DFT results

formula	symmetry	case	functional	remark	result
AlClI2 adsorbed on Al/Ir-terminated IrAl(110)	-	-	optB88-vdW//rev-vdW-DF2	the same calculation in rev-vdW-DF2 missed its lab check on binding energies	ΔG of adsorption at 200 °C and a pressure of 10 Pa, harmonic adsorbate model -1.77 eV; ΔG of adsorption at 300 °C and a pressure of 10 Pa, harmonic adsorbate model -1.50 eV; ΔG of adsorption at 400 °C and a pressure of 10 Pa, harmonic adsorbate model -1.23 eV
surface reaction C2H2_ads → CHC_ads + H_ads on NiSi(111), Ni/Si termination	-	-	r2SCAN+rVV10//rev-vdW-DF2	the same calculation in rev-vdW-DF2 missed its lab check	ETS − EIS, with the adsorbed reactant as initial state 1.98 eV; transition-state energy referenced to the vapour-phase reactant -1.19 eV
[1-210](30-32) STGB of hcp Zr	-	-	PBEsol	not checked against measurements; a lower structure may exist; may depend on the cell's size	work of separation 3.16 J/m^2
clean Ru(0001) vs. amorphous Al2O3 with 7.2 OH/nm²	-	initial uptake of bis(ethylcyclopentadienyl)ruthenium after the inhibitor butylphosphonic acid (100 Pa; a layer with a one-molecule gap in each cell wherever it stays), P_prec = 10 Pa	transition-state theory on r2SCAN+rVV10 (no better than guessing on published processes)	this method missed its lab check on sticking probabilities; first steps on ideal surfaces, not a film's selectivity; one patch of a glass that a learned potential made; the slab has a lower form; this approach missed its lab check on selectivity; uptake on Ru(0001) is rough	log10(R_Ru(0001)/R_Al2O3) for uptake at 150 °C 5.1
5-layer stack of BN in Ab Ca Bc Cb Bc stacking	-	stacking listed bottom to top, anions in uppercase	rev-vdW-DF2 with spin-orbit coupling	not checked against measurements	conduction band minimum at M relative to the top vacuum level -1.874 eV; layer-resolved CBM weight (layer 1, numbered bottom to top) 31 %; layer-resolved CBM weight (layer 2, numbered bottom to top) 34 %; layer-resolved CBM weight (layer 3, numbered bottom to top) 23 %; layer-resolved CBM weight (layer 4, numbered bottom to top) 10 %; layer-resolved CBM weight (layer 5, numbered bottom to top) 2 %
the gas-phase dissociative ionization e⁻ + WCl5(OiPr) → WCl5 + OiPr⁺ (rearranged) + 2 e⁻	-	-	B2GP-PLYP-D3(BJ)//ωB97X-D3(BJ)	not checked against measurements	thermochemical reaction threshold ΔE(0 K) 8.88 eV
non-polar orthorhombic (Pbcn) HfO2 with Y on 3.12% of the cation sites and Ta on 3.12% of the cation sites	-	stress-free, one quasi-random Hf30YTaO64 cell	r²SCAN	not checked against measurements	short lattice constant of the pseudocubic cell 4.912 angstrom; intermediate pseudocubic lattice parameter 5.227 angstrom; max(apc, bpc, cpc) 5.742 angstrom
aqueous Si–H oxidation of SiHF2-H with HO2⁻ as the oxidizing agent	-	reactants plus 3 explicit H2O, etchant conc. 1 M, multistep oxidative route	r2SCAN-D4/SMD//B3LYP-D4	this method missed its lab check	ΔG for forming the fourth intermediate, an adduct, from the isolated reactants at 25 °C -50.5 kJ mol⁻¹; Gibbs energy of the fifth transition state relative to the separated reactants (H-O forms, Si-H breaks, O-O breaks and H transfer, 25 °C) -29.7 kJ/mol; free energy of the product complex with respect to the isolated reactants at 25 °C -500.7 kJ mol⁻¹
SiMe3(NMe2) adsorbed on fluorinated monoclinic ZrO2(-111), with 18.0 F per nm²	-	molecular adsorption, coverage 0.75 nm⁻²	RPBE-D3//r2SCAN+rVV10	not checked against measurements; the surface is metastable, as it has a lower form; a bond of the surface opens	energy of adsorption, negative when adsorption is favorable -0.60 eV
gas-phase dissociative electron attachment e⁻ + InF3(NCMe) → InF2(NCMe)⁻ (as loosely held pieces) + F	-	NCMe: acetonitrile	PBE0-D3(BJ)//ωB97X-D3(BJ)	not checked against measurements	thermochemical reaction threshold ΔE(0 K) 1.51 eV
Zr-Al compound ZrAl	Cmcm	substitutional O (O_Al) in the off-centre configuration	r²SCAN	not checked against measurements; may depend on the cell's size	relative formation energy of O (most stable site = 0) under extreme Zr-rich conditions, at which a native defect forms at no energy cost 0.34 eV; relative formation energy of O (most stable site = 0) under extreme Al-rich conditions, at which a native defect forms at no energy cost 1.68 eV; ΔEf relative to the most stable O site (midpoint chemical potentials) 1.01 eV
interstitial H in amorphous In-Zn oxide (In:Zn = 1:1)	-	-	HISS	a learned potential made the glass; not checked against measurements; leaves out levels buried in the valence band; some of its traps are shallow in r2SCAN, and may ionise in a larger cell	standard deviation over sites of the filled Kohn-Sham defect level (charge -1, as a hydroxyl beside two trapped electrons) 0.49 eV
freestanding HfO2 membrane with (011) faces and 8 cation layers, derived from the monoclinic P21/c polymorph	-	HCl uptake: 1 per 37 Å² per face	r2SCAN+rVV10	not checked against measurements	relative change in interlayer spacing from the bulk value for cation layers 1 and 2 (layer 1 at the surface, mean of the two faces) -8.1 %; relative change in interlayer spacing from the bulk value for cation layers 2 and 3 (layer 1 at the surface, mean of the two faces) 2.7 %; relative change in interlayer spacing from the bulk value for cation layers 3 and 4 (layer 1 at the surface, mean of the two faces) -1.3 %; relative change in interlayer spacing from the bulk value for cation layers 4 and 5 (layer 1 at the surface, mean of the two faces) 0.9 %
gaseous TeI⁻	-	singlet, anion of: tellurium monoiodide	ωB97X-D3(BJ)	-	r(Te-I) 2.713 angstrom
an extra In atom in hydrogenated amorphous silicon carbide (SiC:H) with 42% H	-	charge +1, Fermi level at mid-gap, mean over cells' lowest sites	HSE06 on r2SCAN geometries	not checked against measurements; the glass is a bond-switching model	solution energy relative to a free In atom -0.19 eV
reactant complex of the gas-phase reaction Ru(tmm)(CO)2 + Si(CH3)(OSiH3)3 → Ru(Si(OSiH3)3)(CH3)(tmm)(CO)2	-	singlet; second reactant: a molecular model of a methyl; surface modeled: a low-k organosilicate; tmm: trimethylenemethane	r2SCAN-D4//ωB97X-D3(BJ)	not checked against measurements	H − H(separated reactants) at 298 K -129.8 kJ mol⁻¹
gaseous GeCl(OH)3⁺	-	doublet, cation of: chlorotrihydroxygermane	ωB97X-D3(BJ)	-	largest oxygen–germanium–oxygen bond angle 118 °
conversion of adsorbed Si2H6 to 2 SiH3 adsorbates on the (210) surface of TiSi (Si-terminated, axis order b < c < a)	-	-	harmonic transition-state theory on RPBE//rev-vdW-DF2	-	common logarithm of the rate constant of the back reaction in s⁻¹ per site, at 300 °C and unit coverages 8.2; log10 of the reactive sticking coefficient at 300 °C -2.4
anatase TiO2 with 1 Sr for Ti and 1 O vacancy in 12 formula units	-	lowest arrangement found, stress-free, space group P1, the ideal anatase cell's axes a ≤ b	LDA	the same calculation in PBEsol on the r2SCAN+rVV10 structure missed its lab check; the anatase cell is partly reconstructed	clamped-ion permittivity ε∞,a 6.01; ε∞ (E ∥ b) 6.25; high-frequency dielectric constant along c 5.64
beta-gallium oxide	-	Mn in an interstitial position	DD-RSH-CAM	a lower state may be missing; a further charge may be stable; this method missed its lab check	lowest stable charge state q 0.00 e
fluorine substituting for oxygen in amorphous InGaZnO4 generated with a cooling rate of 3 K/ps	-	original local environment of the O site: 1 Ga at 1.85 Å, 2 Zn at 1.97 and 2.14 Å, 1 In at 2.21 Å	HSE06 (relaxed in HSE06)	a learned potential made the glass; not checked against measurements; one site in one model	V_O filling energy per ½F2 (charge 0 vacant, +1 occupied, εF at the CBM, negative if energy is released) -4.46 eV; V_O filling energy per ½F2 (charge +2 vacant, +1 occupied, εF at the CBM, negative if energy is released) -4.69 eV
anatase TiO2 co-doped with 2 Al on Ti and 2 F on O sites per 8 formula units	-	lowest-energy configuration found, zero stress, space group P2221	r2SCAN+rVV10	not checked against measurements	average Ti–ligand bond length 1.933 angstrom; minimum Ti bond distance d_min 1.875 angstrom; Ti effective coordination number 5.7; max. Ti displacement from ideal site 0.12 angstrom; average Al–ligand bond length 1.868 angstrom; minimum Al bond distance d_min 1.824 angstrom
amorphous SiO2 with 4.1 OH per nm²	-	etch step (*O)2SiF2 + NH3(g) → (*O)SiF2(NH2) + *OH (NH3 breaking the Si-O back bond; once the site has reacted with 1 HF), at the Si that starts bonded to F at 1.57, F at 1.58, O at 1.59 and O at 1.61 Å, whose 1.59 Å bond breaks, 1.45 nm² cell	r2SCAN+rVV10	one patch of a glass that a learned potential made; one site of one small amorphous model; other bonds change too; the saddle covers only part of the step; the surface is metastable, as it has a lower form; charges from the smooth valence density	sum of the Bader charges of the atoms from the gas phase at the TS 0.06 e
aqueous reaction with reactants HCl and Si(OH)(OSiH3)3 and products SiH3(OH) and SiCl(OH)(OSiH3)2	-	1 M in pure H2O, no dissociation, no explicit solvent waters	ωB97M-V/C-PCM//B3LYP-D4	checked against only a few measurements	Gibbs free energy of reaction at 25 °C 23.0 kJ mol⁻¹
aluminum nitride (AlN)	P6_3mc	Fe replacing Al at a screw-type threading dislocation with a c-type Burgers vector, b = [0001], u = [0001], lowest-energy core of those found, linear defect density 1/(10.0 Å)	HSE06 on r2SCAN geometries	not checked against measurements	lowest-formation-energy charge state in the dislocation core, EF at midgap 0.00 e; thermodynamically stable defect charge state in bulk, midgap Fermi level 0.00 e; 0/-1 charge-state transition energy at the dislocation core, referenced to the bulk valence band edge 2.84 eV; -1/-2 charge-state transition energy at the dislocation core, referenced to the bulk valence band edge 3.90 eV; Fermi level above the bulk VBM at which the defect in the bulk changes between charge states +1 and 0 0.39 eV; Fermi level above the bulk VBM at which the defect in the bulk changes between charge states 0 and -1 3.36 eV
clean Si(001)-2×1, strained by +3.0% in its plane, with its top layer of Bi	-	reaction 2 Bi (top layer) → Bi2(g) + a dimer vacancy (desorption of a group V dimer) at the two atoms of one dimer (bare Bi and bare Bi), A = 2.51 nm² per surface cell	rev-vdW-DF2//r2SCAN+rVV10	not checked against measurements; for the first to leave a perfect terrace; its electronic state is in doubt	ΔE to the non-interacting products (reaction energy) 4.26 eV
reaction Si2* → 2 Si* on Si-terminated NiSi2(111)	-	-	rev-vdW-DF2	this method missed its lab check; an adsorbate's atoms are at most weakly bonded to each other	ETS − EIS, with the adsorbed reactant as initial state 0.05 eV
Y5Ge3C	P6_3/mcm	r2SCAN-relaxed structure	r2SCAN + Boltzmann transport with a constant mean free path	not checked against measurements	three-axis-averaged transverse orbital Δρ/ρ(0) at Bℓ = 100 T nm (ℓ the mean free path) 3.0 %; three-axis-averaged transverse orbital Δρ/ρ(0) at Bℓ = 1000 T nm (ℓ the mean free path) 68 %; longitudinal orbital MR (three-axis average, field × mean free path = 100 T nm) 1.5 %; longitudinal orbital MR (three-axis average, field × mean free path = 1000 T nm) 26 %
hexagonal lanthanum oxide	P-3m1	vacancy on the La sublattice, spin magnetic moments of 0 and 1 μB in charge states -1 and -2, respectively, metastable in charge state -2	HISS + one-dimensional multiphonon theory with HSE06 coupling	a lower electronic state was found; one charge is never the lowest (negative U); the carrier changes its orbital on the way; one vibration describes it poorly; the host also self-traps holes; other routes probably dominate; near or past the s-wave limit, so it only shows fast capture; such values missed their lab check badly, and real capture can be far faster	σp(T = 300 K) for direct multiphonon capture of a hole at a defect of charge -2 4.9e-15 cm²
the reaction SiF3N(CH3)2* → N(CH3)2* + SiF3* on Si-terminated CoSi2(111)	-	-	harmonic transition-state theory on optB88-vdW//rev-vdW-DF2	the same calculation in rev-vdW-DF2 missed its lab check on barriers; only an estimate, as no saddle converged	log10 of the forward rate coefficient in s⁻¹ at 200 °C -0.2; log10 of the forward rate coefficient in s⁻¹ at 300 °C 1.7; log10 of the forward rate coefficient in s⁻¹ at 400 °C 3.1; common logarithm of the rate constant of the back reaction in s⁻¹ per site, at 300 °C and unit coverages -2.0; log10 of the reactive sticking coefficient at 300 °C -10.6
Al2O3 on As-terminated In0.5Ga0.5As(001)	-	Al atom (bonded to 4 O at 1.82 to 2.01 Å and 1 As at 2.50 Å; 1.3 Å into the amorphous Al2O3 from the interface) in a stack	HSE06 ΔSCF	atoms' shifts narrowly missed their lab check; one small model of the interface; the alloy is an ordered stand-in; the frozen core made Al's shifts 12% off in test molecules	Al 2p BE shift (reference: mean peak position inside the amorphous Al2O3 film) -0.64 eV
4H-SiC	P63mc	O on C's site next to S on C's site, 4H polytype, charge +2, C1 symmetry, local vibrational mode: the only one, in a phonon gap	PBEsol at r2SCAN's lattice	its lab check passed, but had no case like this	harmonic vibrational frequency 658 cm^-1